Simulation summary

We ran DD-PBE0 on HSE06 geometries on strontium at the lanthanum position adjacent to hafnium at the lanthanum position (SrLa–HfLa) in hexagonal lanthana in P-3m1, trigonal (charge +1, spin 1/2, about C1 symmetry, nucleus: La with 7 O at 2.33 to 2.75 Å, 2.66 Å from the atom with the most spin) (remark: a lower, rearranged state exists; the isotropic part lacks core polarization) and found that its isotropic HFCC for lanthanum-139 is 6.08 MHz and its lanthanum-139 axial hyperfine parameter b (with A∥ = a + 2b) is 17.5 MHz.